Simulation summary

* cubic PtS₂ (platinum disulfide) (space group Pa3̄): MACE-MPA-0 (machine-learned potential) (remark: doubtful: it includes the strain energy of another functional's geometry) E_form -0.07 eV/atom [measured: PtS2 (P-3m1): formation enthalpy = -26 kcal/mol (298 K)]
* trigonal P₆Se₅Te (space group P3m1): PET-OMat-S (machine-learned potential) (remark: doubtful: it includes the strain energy of another functional's geometry) E_form 0.14 eV/atom
* orthorhombic Ba₂Br₂O (space group Ibam): MACE-MPA-0 (machine-learned potential) E_form -2.56 eV/atom
* trigonal C₂GePb₃ (space group P3m1): LDA (remark: doubtful: it includes the strain energy of another functional's geometry) E_form 1.24 eV/atom
* hexagonal CuO₃SSc₂ (space group P6̄m2): PBEsol E_form -2.20 eV/atom
* Na2CaZrO4 (space group P1): PBEsol E_form -2.72 eV/atom
* tetragonal O₆ReW (space group P4/mmm): PBEsol (remark: doubtful: it includes the strain energy of another functional's geometry) E_form -1.93 eV/atom
* rhombohedral BaSrTi₂O₆ (BST50) (space group R3m): SevenNet-l3i5+D3(BJ) (machine-learned potential) E_form -3.20 eV/atom
* trigonal AlGa₃N₃P (space group P3m1): PBEsol E_form -0.46 eV/atom
* rhombohedral ordered Ga₀.₅Al₀.₅Sb (space group R3m): r2SCAN E_form -0.25 eV/atom
* trigonal I₆ScV (space group P3̄1m): vdW-DF-cx E_form -1.35 eV/atom
* tetragonal N₂ScY (space group P4/mmm): PBEsol E_form -1.91 eV/atom
* monoclinic GeN₄SiZr (space group Pm): PET-OMAD-S+D3(BJ) (machine-learned potential) E_form -0.87 eV/atom
* petedunnite (CaO₆Si₂Zn): PBEsol+D3(BJ) (remark: doubtful: it includes the strain energy of another functional's geometry) E_form -2.70 eV/atom
* Mg2CdZnO4 (space group Cm): PBE+D3 (remark: doubtful: it includes the strain energy of another functional's geometry) E_form -1.90 eV/atom
* cubic CRh₃Sc (space group Pm3̄m): PBEsol (remark: doubtful) E_form -0.54 eV/atom